Calculated properties

* hydroxylated wurtzite ZnO(0001), with 5.6 bridging OH per nm², reaction O-H* + In(acac)3 → O-In(acac)2* + Hacac (first ligand exchange), 1.08 nm² cell: HSE06-D3(BJ)//r2SCAN+rVV10 (remark: not checked against measurements; a bond of the adsorbed molecule has already changed; the polar slab has an unscreened field) adsorption energy before reaction (negative if bound) -2.96 eV
* the reaction Ni(CH3)Cl* → NiCl* + CH3* on Al-terminated Ni2Al3(10-11): rev-vdW-DF2 (remark: this method puts whole depositions too far uphill) reaction energy (each species adsorbed separately) -0.35 eV
* Co4 adsorbed on the α-cristobalite SiO₂(101) surface with 4.9 Si-H groups per nm²: r2SCAN+rVV10 (remark: this method missed its lab check; reactions weren't searched for, so a lower one may exist) energy of a form that breaks surface bonds, relative to the lowest intact form -0.80 eV
* (110) CuCl, ligand transfer Cl* + Ga(CH3)3 → CH3* + GaCl(CH3)2, which hands CH3 to a top Cu atom (originally bonded to 3 Cl), surface area of 1.60 nm² per cell: r2SCAN+rVV10 (remark: the whole slab distorted, so it may not be the real surface) zero-point correction to the adsorption energy before reaction 0 eV
* C [Fd-3m], Au on C's site, charge -1, spin 1, about C3v symmetry, nucleus: Au with 6 C at 1.89 to 2.54 Å, part of the defect and with the most spin: HSE06 hybrid DFT (remark: transition-metal guests' couplings missed their lab check; the orbital term is left out, and may be large) isotropic ¹⁹⁷Au hyperfine coupling a -64.8 MHz, axial ¹⁹⁷Au hyperfine coupling b (A∥ = a + 2b) -18.8 MHz
* F-exchanged Ge(100)-(2×1):Cl (one Cl per dimer atom) with 6.3 Cl per nm² converted to F, removal of one surface atom as GeF2(g), surface area of 1.28 nm² per cell: RPBE//r2SCAN+rVV10 (remark: not checked against measurements; an upper bound) removal energy (at the easiest site found, with any ligands taken from the surface) 1.34 eV
* the reaction SiH3Cl* → SiH3* + Cl* on Si-terminated tetragonal MoSi2(112) precovered with 8.1 Cl per nm², 1.24 nm² cell: harmonic transition-state theory on RPBE//rev-vdW-DF2 (remark: the layer has a lower arrangement that the search missed; the surface itself rearranges; may include a further rebuilding of the surface) log10 of the reaction probability per collision from the gas (300 °C, if the layer doesn't block it) -34.9
* antipolar o-ZrO₂ (Pbca) with 12.5% of cation sites occupied by La and 6.25% by Mo, stress-free, Zr₂₆La₄Mo₂O₆₄ SQS supercell, one configuration: HSE06 on r2SCAN+rVV10 geometries (remark: not checked against measurements) calculated band gap (counting any defect levels) 3.1 eV
* aqueous conversion of [Hf(C7H3NO4)(OH)2(H2O)2] (pentagonal bipyramidal, singlet, ligand bound by 2 carboxyl O and 1 ring N) to [Hf(C7H3NO4)(OH)2(H2O)] (octahedral, singlet, ligand bound by 2 carboxyl O and 1 ring N), balanced by liquid water; ligand, in any protonation state: dipicolinate: ωB97M-V/SMD//B3LYP-D4 with no outer waters (remark: not checked against measurements) standard Gibbs energy change at 25 °C 21.9 kJ/mol
* NTa [Fm3̄m], free-standing (100) slab, 1.1 nm thick,, 5-layer slab: r2SCAN meta-GGA (remark: not checked against measurements) excess energy over the bulk crystal (0 K) 0.132 eV/atom, excess energy per nominal surface area (0 K) 1.10 J/m²
* amorphous In-Ga-Zn oxide (In:Ga:Zn = 5:1:3), O atom (neighbours Zn at 1.97 Å (which has 4 O), Zn at 2.10 Å (5 O), In at 2.10 Å (6 O), In at 2.15 Å (5 O)), defect-free, quenched sample 6, 1 eV broadening, energy scale calibrated to ZnO's measured peak: r2SCAN with half a core hole (remark: such values missed their lab check; a learned potential made the glass) onset of the O K-edge absorption (where the cross-section reaches 0.25 Mb) 531.51 eV, centroid of the O K-edge absorption (over 528 to 548 eV) 538.86 eV, peak energy of the O K-edge absorption (1st of 3 peaks) 534.2 eV, peak energy of the O K-edge absorption (2nd of 3 peaks) 537.3 eV, peak energy of the O K-edge absorption (3rd of 3 peaks) 541.4 eV
* a-In–Ga–Zn–O with cation ratio In:Ga:Zn = 1:4:1, 48 Ga atoms, pristine, quenched model 4: r2SCAN meta-GGA (remark: not checked against measurements; a learned potential made the glass) standard deviation over atoms of the initial-state Ga 1s shift 0.31 eV, lowest initial-state Ga 1s binding-energy shift (relative to their mean) -0.69 eV, highest initial-state Ga 1s binding-energy shift (relative to their mean) 0.55 eV
* tetragonal O₃SrTi, iridium atom occupying a titanium lattice site, charge +2, spin 3/2, about C1 symmetry, nucleus: O with 1 Ir at 1.91 Å, 1 Ti at 2.08 Å and 2 Sr at 2.68 to 2.77 Å, 1.91 Å from the atom with the most spin, mean of 2 alike: HSE06 hybrid DFT (remark: some of the distortion may be the host's own) isotropic ¹⁷O hyperfine coupling a -4.47 MHz, axial ¹⁷O hyperfine coupling b (A∥ = a + 2b) 5.49 MHz, quadrupole coupling eQVzz/h of ¹⁷O -5.26 MHz, field-gradient asymmetry η 0.01, net spin on the atom (in its Voronoi cell) 0.191 electrons, net s spin on the atom (in its PAW sphere) 0.003 electrons
* zinc-blende Si₀.₅Ge₀.₅ [F4̄3m], gold atom occupying a silicon lattice site, an ordered alloy, charge +1, spin 1, about C1 symmetry, nucleus: Si with 4 Ge at 2.38 to 2.41 Å, 3.96 Å from the atom with the most spin, mean of 2 alike: HSE06 hybrid DFT (remark: the ground state is unsure) net spin on the atom (in its Voronoi cell) 0.039 electrons, net s spin on the atom (in its PAW sphere) 0.001 electrons, net p spin on the atom (in its PAW sphere) 0.012 electrons, net d spin on the atom (in its PAW sphere) 0.003 electrons
* hexagonal La₂O₃ [P3̄m1], nickel atom occupying a lanthanum lattice site, charge -1, spin 1, about C3v symmetry, nucleus: La with 7 O at 2.37 to 2.86 Å, 3.94 Å from the atom with the most spin, mean of 6 alike: r2SCAN on HSE06 geometries (remark: hardly checked against measurements for such a metal; the isotropic part lacks core polarization) isotropic ¹³⁹La hyperfine coupling a 3.60 MHz, axial ¹³⁹La hyperfine coupling b (A∥ = a + 2b) 0.58 MHz
* monoclinic HfO₂, indium atom occupying a hafnium lattice site paired with the oxygen vacancy, lowest-energy configuration for each charge state: DD-r2SCAN (remark: the supercell may bias an open shell's anisotropy; not checked against measurements) slope of the formation energy with tensile biaxial strain in the (001) plane (charge +2, Fermi level at the valence band top) -19 meV/%, slope of the formation energy with tensile strain under uniaxial stress along [100] (charge +2, Fermi level at the valence band top) 7 meV/%